Relaxed structures from a DFT study of an adlayer of chd on Ir(100)

They can include metastable forms and reference structures, such as a clean host or a free molecule. Learned potentials proposed many of the starting structures, and made any amorphous part.

A slab (C24H32Ir125), relaxed in rev-vdW-DF2 with the first 75 atoms held:
181
Lattice="13.643 0 0 0 13.643 0 0 0 27.5" pbc="T T F"
Ir 0 0 6
Ir 2.729 0 6
Ir 5.457 0 6
Ir 8.186 0 6
Ir 10.914 0 6
Ir 0 2.729 6
Ir 2.729 2.729 6
Ir 5.457 2.729 6
Ir 8.186 2.729 6
Ir 10.914 2.729 6
Ir 0 5.457 6
Ir 2.729 5.457 6
Ir 5.457 5.457 6
Ir 8.186 5.457 6
Ir 10.914 5.457 6
Ir 0 8.186 6
Ir 2.729 8.186 6
Ir 5.457 8.186 6
Ir 8.186 8.186 6
Ir 10.914 8.186 6
Ir 0 10.914 6
Ir 2.729 10.914 6
Ir 5.457 10.914 6
Ir 8.186 10.914 6
Ir 10.914 10.914 6
Ir 1.364 1.364 7.929
Ir 4.093 1.364 7.929
Ir 6.822 1.364 7.929
Ir 9.55 1.364 7.929
Ir 12.279 1.364 7.929
Ir 1.364 4.093 7.929
Ir 4.093 4.093 7.929
Ir 6.822 4.093 7.929
Ir 9.55 4.093 7.929
Ir 12.279 4.093 7.929
Ir 1.364 6.822 7.929
Ir 4.093 6.822 7.929
Ir 6.822 6.822 7.929
Ir 9.55 6.822 7.929
Ir 12.279 6.822 7.929
Ir 1.364 9.55 7.929
Ir 4.093 9.55 7.929
Ir 6.822 9.55 7.929
Ir 9.55 9.55 7.929
Ir 12.279 9.55 7.929
Ir 1.364 12.279 7.929
Ir 4.093 12.279 7.929
Ir 6.822 12.279 7.929
Ir 9.55 12.279 7.929
Ir 12.279 12.279 7.929
Ir 0 0 9.859
Ir 2.729 0 9.859
Ir 5.457 0 9.859
Ir 8.186 0 9.859
Ir 10.914 0 9.859
Ir 0 2.729 9.859
Ir 2.729 2.729 9.859
Ir 5.457 2.729 9.859
Ir 8.186 2.729 9.859
Ir 10.914 2.729 9.859
Ir 0 5.457 9.859
Ir 2.729 5.457 9.859
Ir 5.457 5.457 9.859
Ir 8.186 5.457 9.859
Ir 10.914 5.457 9.859
Ir 0 8.186 9.859
Ir 2.729 8.186 9.859
Ir 5.457 8.186 9.859
Ir 8.186 8.186 9.859
Ir 10.914 8.186 9.859
Ir 0 10.914 9.859
Ir 2.729 10.914 9.859
Ir 5.457 10.914 9.859
Ir 8.186 10.914 9.859
Ir 10.914 10.914 9.859
Ir 1.37 1.353 11.844
Ir 4.088 1.376 11.844
Ir 6.813 1.36 11.824
Ir 9.55 1.364 11.823
Ir 12.287 1.369 11.824
Ir 1.355 4.093 11.79
Ir 4.093 4.094 11.822
Ir 6.836 4.094 11.79
Ir 9.55 4.093 11.825
Ir 12.281 4.094 11.828
Ir 1.369 6.823 11.802
Ir 4.093 6.815 11.825
Ir 6.821 6.825 11.805
Ir 9.546 6.819 11.81
Ir 12.283 6.818 11.811
Ir 4.088 9.549 11.802
Ir 12.279 9.547 11.805
Ir 1.365 9.557 11.825
Ir 6.817 9.554 11.811
Ir 9.554 9.553 11.81
Ir 1.364 12.277 11.822
Ir 4.103 12.278 11.79
Ir 6.819 12.278 11.828
Ir 9.55 12.279 11.825
Ir 12.264 12.277 11.79
Ir 10.912 2.748 13.628
Ir 10.915 5.46 13.636
Ir 0.001 8.193 13.618
Ir 2.729 8.186 13.629
Ir 5.456 8.178 13.618
Ir 8.188 8.211 13.618
Ir 10.913 8.161 13.619
Ir 8.185 10.911 13.636
Ir 8.188 13.624 13.628
Ir 5.445 0.003 13.683
Ir 10.919 0.017 13.677
Ir 0.012 2.726 13.683
Ir 8.181 2.711 13.677
Ir 2.691 2.768 13.681
Ir 5.497 2.775 13.666
Ir 2.696 5.446 13.661
Ir 5.5 5.448 13.666
Ir 0.009 5.482 13.675
Ir 8.182 5.481 13.665
Ir 2.762 10.926 13.661
Ir 5.449 10.89 13.675
Ir 10.918 10.89 13.665
Ir 13.601 10.924 13.666
Ir 2.767 13.603 13.681
Ir 13.603 13.597 13.666
C 6.208 3.386 15.642
C 2.012 4.89 15.642
C 6.224 4.881 15.643
C 3.445 11.482 15.642
C 12.877 11.491 15.643
C 12.892 12.985 15.642
C 11.552 0.008 15.726
C 7.549 2.72 15.726
C 0.635 2.761 15.739
C 1.991 3.395 15.656
C 7.574 5.521 15.722
C 0.673 5.556 15.72
C 4.784 10.815 15.72
C 11.527 10.851 15.722
C 3.466 12.976 15.656
C 4.821 13.61 15.739
H 0.795 6.633 15.914
H 7.477 6.596 15.939
H 4.663 9.738 15.914
H 11.624 9.776 15.939
H 4.715 1.031 15.987
H 11.674 1.076 15.957
H 0.742 1.697 15.987
H 7.427 1.653 15.956
H 2.768 2.942 16.297
H 5.422 2.96 16.289
H 2.804 5.335 16.269
H 5.442 5.339 16.273
H 0.015 11.032 16.273
H 2.654 11.036 16.269
H 0.036 13.411 16.289
H 2.688 13.428 16.297
H 12.235 3.099 16.365
H 9.603 5.254 16.401
H 9.497 11.118 16.4
H 6.863 13.275 16.37
H 9.563 2.925 16.477
H 9.538 13.448 16.48
H 12.334 5.407 16.561
H 6.768 10.967 16.558
C 8.564 3.345 16.679
C 13.248 3.42 16.66
C 8.596 4.881 16.656
C 13.327 4.952 16.707
C 5.774 11.42 16.706
C 10.504 11.49 16.656
C 5.85 12.952 16.662
C 10.537 13.026 16.68
H 8.291 3.006 17.698
H 13.412 3.012 17.677
H 0.021 5.267 17.715
H 8.381 5.266 17.672
H 5.44 11.102 17.714
H 10.718 11.104 17.672
H 5.683 13.358 17.679
H 10.811 13.365 17.699

A slab (C24H32Ir125), relaxed in rev-vdW-DF2 with the first 75 atoms held:
181
Lattice="13.643 0 0 0 13.643 0 0 0 27.5" pbc="T T F"
Ir 0 0 6
Ir 2.729 0 6
Ir 5.457 0 6
Ir 8.186 0 6
Ir 10.914 0 6
Ir 0 2.729 6
Ir 2.729 2.729 6
Ir 5.457 2.729 6
Ir 8.186 2.729 6
Ir 10.914 2.729 6
Ir 0 5.457 6
Ir 2.729 5.457 6
Ir 5.457 5.457 6
Ir 8.186 5.457 6
Ir 10.914 5.457 6
Ir 0 8.186 6
Ir 2.729 8.186 6
Ir 5.457 8.186 6
Ir 8.186 8.186 6
Ir 10.914 8.186 6
Ir 0 10.914 6
Ir 2.729 10.914 6
Ir 5.457 10.914 6
Ir 8.186 10.914 6
Ir 10.914 10.914 6
Ir 1.364 1.364 7.929
Ir 4.093 1.364 7.929
Ir 6.822 1.364 7.929
Ir 9.55 1.364 7.929
Ir 12.279 1.364 7.929
Ir 1.364 4.093 7.929
Ir 4.093 4.093 7.929
Ir 6.822 4.093 7.929
Ir 9.55 4.093 7.929
Ir 12.279 4.093 7.929
Ir 1.364 6.822 7.929
Ir 4.093 6.822 7.929
Ir 6.822 6.822 7.929
Ir 9.55 6.822 7.929
Ir 12.279 6.822 7.929
Ir 1.364 9.55 7.929
Ir 4.093 9.55 7.929
Ir 6.822 9.55 7.929
Ir 9.55 9.55 7.929
Ir 12.279 9.55 7.929
Ir 1.364 12.279 7.929
Ir 4.093 12.279 7.929
Ir 6.822 12.279 7.929
Ir 9.55 12.279 7.929
Ir 12.279 12.279 7.929
Ir 0 0 9.859
Ir 2.729 0 9.859
Ir 5.457 0 9.859
Ir 8.186 0 9.859
Ir 10.914 0 9.859
Ir 0 2.729 9.859
Ir 2.729 2.729 9.859
Ir 5.457 2.729 9.859
Ir 8.186 2.729 9.859
Ir 10.914 2.729 9.859
Ir 0 5.457 9.859
Ir 2.729 5.457 9.859
Ir 5.457 5.457 9.859
Ir 8.186 5.457 9.859
Ir 10.914 5.457 9.859
Ir 0 8.186 9.859
Ir 2.729 8.186 9.859
Ir 5.457 8.186 9.859
Ir 8.186 8.186 9.859
Ir 10.914 8.186 9.859
Ir 0 10.914 9.859
Ir 2.729 10.914 9.859
Ir 5.457 10.914 9.859
Ir 8.186 10.914 9.859
Ir 10.914 10.914 9.859
Ir 1.378 1.368 11.828
Ir 4.083 1.367 11.821
Ir 6.823 1.36 11.819
Ir 9.546 1.357 11.798
Ir 12.281 1.367 11.799
Ir 1.368 4.096 11.815
Ir 4.087 4.095 11.816
Ir 6.828 4.093 11.816
Ir 9.539 4.092 11.793
Ir 12.285 4.103 11.819
Ir 1.351 6.819 11.838
Ir 4.077 6.813 11.809
Ir 6.83 6.819 11.803
Ir 9.559 6.825 11.828
Ir 12.288 6.814 11.839
Ir 4.093 9.549 11.804
Ir 9.555 9.546 11.83
Ir 1.367 9.555 11.82
Ir 6.82 9.554 11.811
Ir 12.273 9.553 11.79
Ir 1.366 12.277 11.824
Ir 4.099 12.282 11.796
Ir 6.816 12.279 11.823
Ir 9.552 12.269 11.813
Ir 12.284 12.279 11.801
Ir 10.917 0.011 13.615
Ir 13.627 0.004 13.624
Ir 5.463 2.747 13.613
Ir 13.634 2.692 13.621
Ir 5.476 5.462 13.616
Ir 2.748 8.204 13.623
Ir 5.458 8.16 13.617
Ir 8.166 8.204 13.623
Ir 8.186 10.913 13.636
Ir 8.199 13.619 13.62
Ir 5.451 0.02 13.672
Ir 2.727 2.749 13.709
Ir 8.187 2.704 13.663
Ir 10.877 2.733 13.659
Ir 0.006 5.421 13.711
Ir 10.883 5.411 13.664
Ir 2.769 5.487 13.722
Ir 8.193 5.471 13.674
Ir 10.929 8.183 13.68
Ir 13.622 8.227 13.678
Ir 2.769 10.93 13.67
Ir 5.452 10.894 13.668
Ir 10.925 10.937 13.674
Ir 13.611 10.904 13.659
Ir 2.749 13.614 13.678
H 13.287 2.987 15.531
C 10.155 3.29 15.636
C 10.175 4.786 15.639
C 12.932 10.345 15.64
C 3.486 11.517 15.646
C 3.486 13.013 15.649
C 4.835 0.017 15.723
C 8.802 2.653 15.711
C 8.835 5.453 15.72
C 11.55 8.222 15.731
C 12.91 8.849 15.652
C 4.83 10.863 15.723
C 11.595 11.014 15.717
C 2.713 3.274 15.798
C 2.899 4.749 15.779
C 0.377 5.08 15.805
C 1.75 5.601 15.8
H 8.902 1.578 15.93
H 4.722 9.789 15.939
H 11.718 12.091 15.912
H 4.733 1.087 15.957
H 8.954 6.52 15.953
H 11.646 7.156 15.978
H 1.886 6.648 16.084
H 3.617 2.774 16.179
H 3.839 5.157 16.165
H 10.925 2.829 16.278
C 0.216 3.636 16.286
H 10.952 5.207 16.301
H 13.32 5.77 16.3
H 0.039 8.403 16.304
H 0.081 10.787 16.267
H 2.701 11.068 16.278
H 2.704 13.455 16.29
H 6.779 2.918 16.414
H 9.512 8.553 16.38
H 6.854 11.09 16.434
H 6.861 13.418 16.43
H 6.82 5.248 16.462
H 9.608 10.863 16.547
H 1.324 1.814 16.635
C 1.505 2.9 16.657
C 7.789 3.292 16.657
C 7.818 4.828 16.672
C 10.528 8.88 16.661
C 10.602 10.412 16.702
C 5.853 11.49 16.665
C 5.857 13.026 16.664
H 13.148 3.607 17.133
H 8.017 2.913 17.673
H 1.77 3.162 17.702
H 8.086 5.176 17.689
H 10.707 8.477 17.677
H 10.931 10.733 17.711
H 5.607 11.128 17.683
H 5.617 13.391 17.683

A slab (C24H32Ir125), relaxed in rev-vdW-DF2 with the first 75 atoms held:
181
Lattice="13.643 0 0 0 13.643 0 0 0 27.5" pbc="T T F"
Ir 0 0 6
Ir 2.729 0 6
Ir 5.457 0 6
Ir 8.186 0 6
Ir 10.914 0 6
Ir 0 2.729 6
Ir 2.729 2.729 6
Ir 5.457 2.729 6
Ir 8.186 2.729 6
Ir 10.914 2.729 6
Ir 0 5.457 6
Ir 2.729 5.457 6
Ir 5.457 5.457 6
Ir 8.186 5.457 6
Ir 10.914 5.457 6
Ir 0 8.186 6
Ir 2.729 8.186 6
Ir 5.457 8.186 6
Ir 8.186 8.186 6
Ir 10.914 8.186 6
Ir 0 10.914 6
Ir 2.729 10.914 6
Ir 5.457 10.914 6
Ir 8.186 10.914 6
Ir 10.914 10.914 6
Ir 1.364 1.364 7.929
Ir 4.093 1.364 7.929
Ir 6.822 1.364 7.929
Ir 9.55 1.364 7.929
Ir 12.279 1.364 7.929
Ir 1.364 4.093 7.929
Ir 4.093 4.093 7.929
Ir 6.822 4.093 7.929
Ir 9.55 4.093 7.929
Ir 12.279 4.093 7.929
Ir 1.364 6.822 7.929
Ir 4.093 6.822 7.929
Ir 6.822 6.822 7.929
Ir 9.55 6.822 7.929
Ir 12.279 6.822 7.929
Ir 1.364 9.55 7.929
Ir 4.093 9.55 7.929
Ir 6.822 9.55 7.929
Ir 9.55 9.55 7.929
Ir 12.279 9.55 7.929
Ir 1.364 12.279 7.929
Ir 4.093 12.279 7.929
Ir 6.822 12.279 7.929
Ir 9.55 12.279 7.929
Ir 12.279 12.279 7.929
Ir 0 0 9.859
Ir 2.729 0 9.859
Ir 5.457 0 9.859
Ir 8.186 0 9.859
Ir 10.914 0 9.859
Ir 0 2.729 9.859
Ir 2.729 2.729 9.859
Ir 5.457 2.729 9.859
Ir 8.186 2.729 9.859
Ir 10.914 2.729 9.859
Ir 0 5.457 9.859
Ir 2.729 5.457 9.859
Ir 5.457 5.457 9.859
Ir 8.186 5.457 9.859
Ir 10.914 5.457 9.859
Ir 0 8.186 9.859
Ir 2.729 8.186 9.859
Ir 5.457 8.186 9.859
Ir 8.186 8.186 9.859
Ir 10.914 8.186 9.859
Ir 0 10.914 9.859
Ir 2.729 10.914 9.859
Ir 5.457 10.914 9.859
Ir 8.186 10.914 9.859
Ir 10.914 10.914 9.859
Ir 1.366 1.367 11.822
Ir 4.088 1.361 11.802
Ir 6.819 1.371 11.811
Ir 9.554 1.362 11.825
Ir 12.267 1.365 11.793
Ir 1.363 4.087 11.82
Ir 4.101 4.09 11.79
Ir 6.816 4.095 11.829
Ir 9.551 4.089 11.811
Ir 12.277 4.095 11.803
Ir 1.377 6.814 11.822
Ir 4.092 6.828 11.841
Ir 6.813 6.816 11.827
Ir 9.544 6.826 11.807
Ir 12.286 6.826 11.81
Ir 1.354 9.548 11.79
Ir 9.55 9.549 11.825
Ir 12.281 9.546 11.828
Ir 4.093 9.555 11.822
Ir 6.836 9.551 11.79
Ir 1.362 12.281 11.823
Ir 4.086 12.267 11.828
Ir 6.822 12.281 11.802
Ir 9.552 12.281 11.825
Ir 12.287 12.276 11.825
Ir 8.171 0.024 13.621
Ir 8.185 2.729 13.636
Ir 8.204 5.438 13.623
Ir 13.627 5.446 13.62
Ir 10.912 5.483 13.618
Ir 10.915 8.182 13.637
Ir 10.912 10.895 13.627
Ir 2.741 13.641 13.635
Ir 5.456 13.634 13.618
Ir 13.624 0.045 13.666
Ir 2.761 2.737 13.66
Ir 5.448 2.705 13.675
Ir 13.601 2.721 13.665
Ir 10.919 2.75 13.666
Ir 2.751 5.415 13.676
Ir 5.443 5.46 13.683
Ir 0.01 8.158 13.676
Ir 2.698 8.216 13.662
Ir 5.499 8.231 13.664
Ir 8.182 8.17 13.673
Ir 0.01 10.915 13.68
Ir 2.688 10.894 13.678
Ir 5.497 10.904 13.665
Ir 8.181 10.94 13.669
Ir 10.923 13.625 13.677
C 12.906 0.665 15.64
C 12.881 2.159 15.642
C 3.442 3.29 15.641
C 2.018 8.759 15.642
C 6.21 8.849 15.642
C 6.217 10.344 15.642
C 4.784 2.629 15.72
C 11.527 2.792 15.722
C 3.455 4.785 15.652
C 4.808 5.424 15.734
C 0.683 8.082 15.719
C 7.553 8.19 15.725
C 1.981 10.254 15.656
C 0.622 10.877 15.738
C 7.564 10.991 15.722
C 11.57 13.635 15.722
H 4.667 1.552 15.917
H 11.618 3.866 15.941
H 0.809 7.006 15.914
H 7.457 12.065 15.938
H 4.698 6.488 15.98
H 7.44 7.122 15.959
H 0.722 11.94 15.989
H 11.697 12.568 15.953
H 0.054 0.246 16.286
H 0.017 2.621 16.273
H 2.653 2.843 16.27
H 2.674 5.232 16.292
H 2.81 8.328 16.279
H 5.426 8.418 16.29
H 12.219 10.509 16.337
H 2.757 10.72 16.287
H 5.432 10.797 16.271
H 9.501 2.511 16.404
H 6.852 5.099 16.367
H 9.575 8.419 16.441
H 9.585 10.749 16.437
H 9.555 0.184 16.475
H 6.765 2.791 16.559
H 12.351 8.206 16.581
C 10.552 0.61 16.677
C 10.51 2.145 16.657
C 5.77 3.24 16.706
C 5.84 4.772 16.658
C 13.337 8.679 16.711
C 8.574 8.821 16.669
C 13.233 10.209 16.651
C 8.58 10.358 16.667
H 10.829 0.267 17.694
H 10.725 2.529 17.674
H 5.436 2.922 17.714
H 5.669 5.179 17.674
H 0.048 8.38 17.718
H 8.326 8.46 17.687
H 13.373 10.628 17.666
H 8.337 10.724 17.685

A slab (C24H32Ir125), relaxed in rev-vdW-DF2 with the first 75 atoms held:
181
Lattice="13.643 0 0 0 13.643 0 0 0 27.5" pbc="T T F"
Ir 0 0 6
Ir 2.729 0 6
Ir 5.457 0 6
Ir 8.186 0 6
Ir 10.914 0 6
Ir 0 2.729 6
Ir 2.729 2.729 6
Ir 5.457 2.729 6
Ir 8.186 2.729 6
Ir 10.914 2.729 6
Ir 0 5.457 6
Ir 2.729 5.457 6
Ir 5.457 5.457 6
Ir 8.186 5.457 6
Ir 10.914 5.457 6
Ir 0 8.186 6
Ir 2.729 8.186 6
Ir 5.457 8.186 6
Ir 8.186 8.186 6
Ir 10.914 8.186 6
Ir 0 10.914 6
Ir 2.729 10.914 6
Ir 5.457 10.914 6
Ir 8.186 10.914 6
Ir 10.914 10.914 6
Ir 1.364 1.364 7.929
Ir 4.093 1.364 7.929
Ir 6.822 1.364 7.929
Ir 9.55 1.364 7.929
Ir 12.279 1.364 7.929
Ir 1.364 4.093 7.929
Ir 4.093 4.093 7.929
Ir 6.822 4.093 7.929
Ir 9.55 4.093 7.929
Ir 12.279 4.093 7.929
Ir 1.364 6.822 7.929
Ir 4.093 6.822 7.929
Ir 6.822 6.822 7.929
Ir 9.55 6.822 7.929
Ir 12.279 6.822 7.929
Ir 1.364 9.55 7.929
Ir 4.093 9.55 7.929
Ir 6.822 9.55 7.929
Ir 9.55 9.55 7.929
Ir 12.279 9.55 7.929
Ir 1.364 12.279 7.929
Ir 4.093 12.279 7.929
Ir 6.822 12.279 7.929
Ir 9.55 12.279 7.929
Ir 12.279 12.279 7.929
Ir 0 0 9.859
Ir 2.729 0 9.859
Ir 5.457 0 9.859
Ir 8.186 0 9.859
Ir 10.914 0 9.859
Ir 0 2.729 9.859
Ir 2.729 2.729 9.859
Ir 5.457 2.729 9.859
Ir 8.186 2.729 9.859
Ir 10.914 2.729 9.859
Ir 0 5.457 9.859
Ir 2.729 5.457 9.859
Ir 5.457 5.457 9.859
Ir 8.186 5.457 9.859
Ir 10.914 5.457 9.859
Ir 0 8.186 9.859
Ir 2.729 8.186 9.859
Ir 5.457 8.186 9.859
Ir 8.186 8.186 9.859
Ir 10.914 8.186 9.859
Ir 0 10.914 9.859
Ir 2.729 10.914 9.859
Ir 5.457 10.914 9.859
Ir 8.186 10.914 9.859
Ir 10.914 10.914 9.859
Ir 1.368 1.349 11.821
Ir 4.096 1.363 11.823
Ir 6.817 1.357 11.826
Ir 9.544 1.363 11.826
Ir 12.281 1.372 11.792
Ir 1.357 4.087 11.807
Ir 4.091 4.094 11.804
Ir 6.825 4.106 11.791
Ir 9.555 4.086 11.824
Ir 12.282 4.09 11.828
Ir 1.357 6.826 11.806
Ir 4.095 6.815 11.806
Ir 6.827 6.816 11.82
Ir 9.55 6.822 11.825
Ir 12.28 6.823 11.825
Ir 4.088 9.549 11.805
Ir 12.28 9.539 11.793
Ir 1.365 9.557 11.823
Ir 6.818 9.555 11.811
Ir 9.547 9.553 11.808
Ir 1.355 12.276 11.837
Ir 4.104 12.279 11.79
Ir 6.819 12.281 11.825
Ir 9.556 12.283 11.834
Ir 12.274 12.277 11.821
Ir 2.737 2.744 13.618
Ir 0.004 5.456 13.636
Ir 2.702 5.459 13.617
Ir 10.935 5.46 13.627
Ir 2.749 8.166 13.616
Ir 5.457 8.178 13.617
Ir 8.164 8.203 13.622
Ir 8.186 10.916 13.637
Ir 8.185 13.628 13.644
Ir 5.445 0.003 13.685
Ir 10.933 0.04 13.679
Ir 13.611 0.029 13.663
Ir 0.027 2.718 13.676
Ir 8.144 2.749 13.667
Ir 10.913 2.718 13.68
Ir 5.468 2.775 13.661
Ir 5.437 5.456 13.662
Ir 8.207 5.452 13.675
Ir 0.019 8.193 13.672
Ir 10.893 8.193 13.673
Ir 2.761 10.927 13.662
Ir 5.447 10.894 13.671
Ir 10.93 10.876 13.669
Ir 13.605 10.876 13.671
Ir 2.762 13.615 13.67
C 13.065 0.711 15.643
C 6.042 3.506 15.638
C 7.537 3.479 15.637
C 11.518 10.164 15.648
C 13.013 10.163 15.649
C 3.448 11.481 15.644
C 3.436 12.976 15.646
C 11.571 0.748 15.657
C 0.101 2.045 15.719
C 10.949 2.107 15.739
C 8.21 4.815 15.72
C 5.409 4.859 15.717
C 0.024 8.817 15.727
C 10.865 8.819 15.727
C 4.802 10.843 15.72
C 4.778 13.635 15.73
H 1.177 1.917 15.914
H 9.277 4.69 15.949
H 4.335 4.766 15.94
H 9.792 8.931 15.947
H 4.704 9.767 15.93
H 4.643 1.056 15.958
H 9.885 2.008 15.989
H 1.096 8.923 15.953
H 5.591 2.741 16.29
H 7.953 2.692 16.29
H 13.459 10.949 16.284
H 2.669 11.024 16.279
H 11.068 10.95 16.277
H 2.648 13.415 16.284
H 11.105 13.615 16.287
H 13.497 13.56 16.277
H 11.312 4.15 16.35
H 13.415 6.786 16.407
H 5.699 6.892 16.38
H 6.819 11.091 16.447
H 8.024 6.827 16.484
H 11.086 6.804 16.469
H 6.796 13.419 16.469
H 13.616 4.024 16.571
C 6.056 5.883 16.646
C 13.148 3.036 16.709
C 11.617 3.135 16.655
C 7.591 5.831 16.676
C 11.496 7.807 16.678
C 13.032 7.789 16.66
C 5.811 11.476 16.674
C 5.794 13.012 16.684
H 13.453 2.69 17.717
H 11.202 2.986 17.671
H 7.924 5.544 17.694
H 5.664 5.682 17.662
H 13.41 8.009 17.678
H 11.147 8.072 17.696
H 5.564 11.103 17.688
H 5.531 13.366 17.701

A slab (C30H40Ir125), relaxed in rev-vdW-DF2 with the first 75 atoms held:
195
Lattice="13.643 0 0 0 13.643 0 0 0 27.5" pbc="T T F"
Ir 0 0 6
Ir 2.729 0 6
Ir 5.457 0 6
Ir 8.186 0 6
Ir 10.914 0 6
Ir 0 2.729 6
Ir 2.729 2.729 6
Ir 5.457 2.729 6
Ir 8.186 2.729 6
Ir 10.914 2.729 6
Ir 0 5.457 6
Ir 2.729 5.457 6
Ir 5.457 5.457 6
Ir 8.186 5.457 6
Ir 10.914 5.457 6
Ir 0 8.186 6
Ir 2.729 8.186 6
Ir 5.457 8.186 6
Ir 8.186 8.186 6
Ir 10.914 8.186 6
Ir 0 10.914 6
Ir 2.729 10.914 6
Ir 5.457 10.914 6
Ir 8.186 10.914 6
Ir 10.914 10.914 6
Ir 1.364 1.364 7.929
Ir 4.093 1.364 7.929
Ir 6.822 1.364 7.929
Ir 9.55 1.364 7.929
Ir 12.279 1.364 7.929
Ir 1.364 4.093 7.929
Ir 4.093 4.093 7.929
Ir 6.822 4.093 7.929
Ir 9.55 4.093 7.929
Ir 12.279 4.093 7.929
Ir 1.364 6.822 7.929
Ir 4.093 6.822 7.929
Ir 6.822 6.822 7.929
Ir 9.55 6.822 7.929
Ir 12.279 6.822 7.929
Ir 1.364 9.55 7.929
Ir 4.093 9.55 7.929
Ir 6.822 9.55 7.929
Ir 9.55 9.55 7.929
Ir 12.279 9.55 7.929
Ir 1.364 12.279 7.929
Ir 4.093 12.279 7.929
Ir 6.822 12.279 7.929
Ir 9.55 12.279 7.929
Ir 12.279 12.279 7.929
Ir 0 0 9.859
Ir 2.729 0 9.859
Ir 5.457 0 9.859
Ir 8.186 0 9.859
Ir 10.914 0 9.859
Ir 0 2.729 9.859
Ir 2.729 2.729 9.859
Ir 5.457 2.729 9.859
Ir 8.186 2.729 9.859
Ir 10.914 2.729 9.859
Ir 0 5.457 9.859
Ir 2.729 5.457 9.859
Ir 5.457 5.457 9.859
Ir 8.186 5.457 9.859
Ir 10.914 5.457 9.859
Ir 0 8.186 9.859
Ir 2.729 8.186 9.859
Ir 5.457 8.186 9.859
Ir 8.186 8.186 9.859
Ir 10.914 8.186 9.859
Ir 0 10.914 9.859
Ir 2.729 10.914 9.859
Ir 5.457 10.914 9.859
Ir 8.186 10.914 9.859
Ir 10.914 10.914 9.859
Ir 1.353 1.369 11.841
Ir 4.087 1.375 11.818
Ir 6.818 1.353 11.788
Ir 9.551 1.366 11.81
Ir 12.295 1.374 11.818
Ir 1.361 4.081 11.788
Ir 4.094 4.095 11.81
Ir 6.838 4.102 11.818
Ir 9.539 4.098 11.841
Ir 12.273 4.103 11.818
Ir 1.38 6.831 11.818
Ir 4.082 6.827 11.841
Ir 6.816 6.832 11.818
Ir 9.547 6.81 11.788
Ir 12.28 6.823 11.81
Ir 4.09 9.538 11.788
Ir 1.359 9.56 11.818
Ir 6.823 9.552 11.81
Ir 9.566 9.559 11.818
Ir 12.267 9.555 11.841
Ir 1.365 12.28 11.81
Ir 4.109 12.288 11.818
Ir 6.81 12.284 11.841
Ir 9.545 12.289 11.818
Ir 12.276 12.267 11.788
Ir 5.502 2.72 13.644
Ir 10.908 2.723 13.623
Ir 0.044 5.449 13.644
Ir 5.451 5.452 13.623
Ir 8.23 8.178 13.644
Ir 13.637 8.18 13.623
Ir 2.773 10.906 13.644
Ir 8.18 10.909 13.623
Ir 2.723 13.638 13.623
Ir 10.959 13.635 13.644
Ir 5.428 0.03 13.701
Ir 8.186 0.01 13.668
Ir 2.728 2.739 13.668
Ir 8.18 2.689 13.672
Ir 13.613 2.759 13.701
Ir 2.723 5.418 13.671
Ir 8.156 5.487 13.701
Ir 10.914 5.468 13.668
Ir 10.909 8.146 13.671
Ir 2.699 8.216 13.701
Ir 5.457 8.196 13.668
Ir 0 10.925 13.668
Ir 5.452 10.875 13.671
Ir 10.885 10.944 13.701
Ir 13.638 13.603 13.672
C 7.596 1.949 15.643
C 6.108 2.084 15.616
C 2.139 4.678 15.643
C 0.651 4.813 15.616
C 10.325 7.407 15.643
C 8.837 7.541 15.616
C 4.867 10.136 15.642
C 3.38 10.27 15.616
C 13.053 12.864 15.643
C 11.566 12.998 15.616
C 8.149 0.56 15.733
C 5.364 0.786 15.728
C 2.692 3.289 15.733
C 13.55 3.515 15.728
C 10.878 6.017 15.733
C 8.093 6.244 15.728
C 5.421 8.746 15.733
C 2.636 8.972 15.728
C 13.606 11.474 15.733
C 10.822 11.701 15.728
H 4.298 0.967 15.916
H 12.484 3.695 15.916
H 7.027 6.424 15.916
H 1.57 9.152 15.916
H 9.755 11.881 15.916
H 9.211 0.61 16.004
H 3.754 3.339 16.004
H 11.94 6.068 16.004
H 6.483 8.797 16.003
H 1.025 11.525 16.004
H 2.048 1.262 16.168
H 10.234 3.991 16.168
H 4.777 6.72 16.169
H 12.962 9.448 16.168
H 7.505 12.176 16.168
H 11.202 0.179 16.257
H 8.109 2.687 16.278
H 5.745 2.908 16.257
H 2.652 5.416 16.278
H 0.288 5.637 16.257
H 10.838 8.144 16.277
H 8.474 8.365 16.258
H 5.381 10.873 16.277
H 3.017 11.093 16.258
H 13.567 13.601 16.277
C 1.954 2.269 16.613
C 10.14 4.998 16.613
C 4.683 7.727 16.614
C 12.868 10.455 16.613
C 7.411 13.183 16.613
C 0.479 2.619 16.817
C 8.665 5.348 16.817
C 3.209 8.076 16.817
C 11.394 10.805 16.817
C 5.937 13.533 16.817
H 13.503 1.719 16.942
H 8.046 4.447 16.942
H 2.59 7.176 16.942
H 10.775 9.904 16.943
H 5.317 12.633 16.943
H 2.466 2.221 17.593
H 10.652 4.95 17.593
H 5.195 7.679 17.593
H 13.381 10.406 17.593
H 7.923 13.135 17.593
H 5.831 0.464 17.761
H 0.373 3.192 17.762
H 8.559 5.921 17.762
H 3.102 8.65 17.762
H 11.288 11.379 17.761
